chromium monocarbide (CrC) [Cmcm] by HSE06 hybrid DFT → heat of formation 0.85 eV atom⁻¹
AgInSeS [Pm] by MS0 → heat of formation -0.36 eV atom⁻¹
MgZr2Rh [P4mm] by rSCAN (remark: doubtful: it includes the strain energy of another functional's geometry) → heat of formation -0.44 eV atom⁻¹
TiTa2Mo [F-43m] by PET-OMat-S (machine-learned potential) → heat of formation 0.00 eV atom⁻¹